DFT results

diamond cubic Si (Fd-3m), C on Si's site next to Ga on Si's site, in its lowest form at each charge | r2SCAN meta-GGA | charge-state -1 relaxation volume, Fermi level pinned to the valence band edge: -21.7 Å³ | relaxation volume ΔV<sub>rel</sub> of the -1 charge state, Fermi energy at the conduction band edge: -18.9 Å³ | biaxial strain coefficient of the formation energy ((001) plane, tensile strain positive) in charge state -1, Fermi energy at the valence-band maximum: 166 meV/% | dE_f/dε for uniaxial stress ∥ [110] (ε > 0 in tension, q = -1, E<sub>F</sub> = E<sub>VBM</sub>, min. over orientations): 73 meV/% | max ∂E<sub>form</sub>/∂ε for [110] uniaxial stress, tension positive, maximum taken over orientations, charge state q = -1, ε<sub>F</sub> = VBM: 82 meV/%